Computed values

With RPBE, we obtain for rock-salt PrP(100) an adsorption energy of H by RPBE of 0.48 eV, an adsorption energy of CH3 by RPBE of 1.51 eV and an adsorption energy of H less that of CH3 by RPBE of -1.03 eV.
Calculations on InNaSe2 (R-3m) with HSE06 hybrid DFT yield a calculated least direct gap of 2.12 eV.
With r2SCAN meta-GGA, we obtain for ZnAl2Ir2O7 (R3m) a density of 8.30 g/cm³, an energy above competing phases of 148 meV/atom and a cohesive energy of 5.46 eV/atom.
Calculations on GaP (dopant: Zn, dopant density: 1×10¹⁵/cm³, applied strain: +0.2%) with VASP (r²SCAN) (remark: the next with an even envelope) yield a splitting to the next level of 11.0 meV.